crystal	case	theory	remark	result
a free-standing (001) film of 6 cation layers cut from polar orthorhombic (Pca21) HfO2	polar axis c, with 1 × (O replaced by N on the positive face and H⁺ added on the negative face) per 26 Å² cell	r2SCAN+rVV10	not checked against measurements	avg. cation Bader charge, cation layer no. 1 from positive polar face 2.49 e; avg. cation Bader charge, cation layer no. 2 from positive polar face 2.59 e; avg. cation Bader charge, cation layer no. 3 from positive polar face 2.66 e; avg. cation Bader charge, cation layer no. 4 from positive polar face 2.66 e; avg. cation Bader charge, cation layer no. 5 from positive polar face 2.66 e; avg. cation Bader charge, cation layer no. 6 from positive polar face 2.62 e
free-standing (101) slab of tetragonal (P42/nmc) Hf0.5Zr0.5O2 with 5 cation layers	indexed with a = 3.6 Å, b = 3.6 Å, c = 5.2 Å, alternating Hf/Zr layers, coverage of 1 HCl per 45 Å² surface cell on each side	r2SCAN+rVV10	not checked against measurements	mean cation q_Bader (cation layer 1 from the surface, two-face average) 2.66 e; mean cation q_Bader (cation layer 2 from the surface, two-face average) 2.68 e; mean cation q_Bader (cation layer 3 from the surface, two-face average) 2.68 e
polar o-phase (Pca21) ZrO2 (010) film with 6 layers of metal ions and vacuum on both sides	polar along c, each face carrying 3 H2O per 27 Å² surface cell	r2SCAN+rVV10	not checked against measurements	mean cation q_Bader (cation layer 1 from the surface, two-face average) 2.69 e; mean cation q_Bader (cation layer 2 from the surface, two-face average) 2.68 e; mean cation q_Bader (cation layer 3 from the surface, two-face average) 2.68 e